Within r²SCAN+D3(BJ), Mo2SSe2Te [R3m] (+2.4% biaxial strain in the (0001) plane) (remark: without LO-TO splitting) is found to have a highest Γ-point phonon frequency of 418 cm-1. Within r²SCAN, PdNiSn$_{4}$ [R$\bar{3}$m] (remark: without LO-TO splitting) is found to have a highest Γ-point phonon frequency of 167 cm-1. Within r²SCAN, Ga2AlIn2N5 [R3m] (remark: without LO-TO splitting) is found to have a highest Γ-point phonon frequency of 797 cm-1. Within MACE-MPA-0 (machine-learned potential), Zr$_{4}$GaN$_{3}$ [Pm$\bar{3}$m] (remark: without LO-TO splitting) is found to have a highest Γ-point phonon frequency of 399 cm-1. FeC$_{2}$N$_{2}$S$_{2}$ [C2/m] (+1.5% uniaxial strain along [100]) was studied in rVV10 (remark: not the ground state; without LO-TO splitting), where its highest Γ-point phonon frequency equals 2046 cm-1. Within HSE, In3BP3Sb [P3m1] (on the lattice of Ga3BP3Sb) (remark: without LO-TO splitting) is found to have a highest Γ-point phonon frequency of 642 cm-1. B$_{3}$N$_{2}$P [C222] was studied in r²SCAN (remark: without LO-TO splitting), where its highest Γ-point phonon frequency equals 1122 cm-1. RbScTe2 [P63/mmc] was studied in r²SCAN+D3(BJ) (remark: without LO-TO splitting), where its highest Γ-point phonon frequency equals 251 cm-1.